When the hexagonal AuRhO2(10-10) surface (P6_3/mmc, hexagonal) (5.3 Å thick) is calculated with HSE06 hybrid DFT, the ionization potential is 5.31 eV. We ran DFT (PBEsol) on the cubic Cs2NaTiCl6(110) surface (Fm-3m, cubic) (7.3 Å thick) and found that its ionization potential is 3.79 eV. We ran PBEsol+D3(BJ) on the (100) surface of K2NaI3 (Immm) (9.5 Å film) and found that its ionization potential is 5.44 eV. When a (010) surface slab of Ag2PdF4 (around 9 Å in thickness, indices relative to the ordered structure's axes, outermost F exchanged for Cl) is calculated with r2SCAN meta-GGA, the ionization potential is 6.14 eV.